Computed values

With r2SCAN meta-GGA, we obtain for Ca2RuIrGe2 [Ibam] a CIE L* of 73, a CIELAB red-green coordinate a* of 4, a b* of 10 and a chroma C* of 10.

With r2SCAN meta-GGA, we obtain for La2PdGe2 [C2/m] a CIE L* of 73, a CIELAB red-green coordinate a* of 1, a b* of 2 and a chroma C* of 3.

With r²SCAN+rVV10, we obtain for Sn4SbTe2S [P2/m] a CIE L* of 87, a CIELAB red-green coordinate a* of 0.00, a b* of 0.00 and a chroma C* of 0.00.

Calculations on Hg3SnH4 [P-1] with r2SCAN meta-GGA yield a CIE L* of 81, a CIELAB red-green coordinate a* of 11, a b* of 2 and a chroma C* of 11.

With r2SCAN meta-GGA, we obtain for ordered HfPdAgIn0.5Al0.5 [P-4m2] a CIE L* of 71, a CIELAB red-green coordinate a* of 9, a b* of 3 and a chroma C* of 9.

With r2SCAN meta-GGA, we obtain for elemental ruthenium (Ru) [Fm-3m] a CIE L* of 89, a CIELAB red-green coordinate a* of -1, a b* of -2 and a chroma C* of 2.

Calculations on MgRu2Ga2 [P4/mbm] with r2SCAN meta-GGA yield a CIE L* of 75, a CIELAB red-green coordinate a* of 3, a b* of 13 and a chroma C* of 14.

Calculations on Ca2ZnAl7 [P4mm] with r2SCAN meta-GGA yield a CIE L* of 82, a CIELAB red-green coordinate a* of 1, a b* of -4 and a chroma C* of 4.

Calculations on SrPt2Zn5 [Immm] with r2SCAN meta-GGA yield a CIE L* of 87, a CIELAB red-green coordinate a* of -2, a b* of 4 and a chroma C* of 5.

Calculations on Ca4Zr3TaN8 [R-3m] with r2SCAN meta-GGA yield a CIE L* of 55, a CIELAB red-green coordinate a* of -3, a b* of -13 and a chroma C* of 13.

Calculations on Sr3Rh3Zn [Cmcm] with r2SCAN meta-GGA yield a CIE L* of 77, a CIELAB red-green coordinate a* of 0.00, a b* of 6 and a chroma C* of 6.

Calculations on ThPSe [P4/nmm] with r2SCAN meta-GGA yield a CIE L* of 57, a CIELAB red-green coordinate a* of 0.00, a b* of -9 and a chroma C* of 9.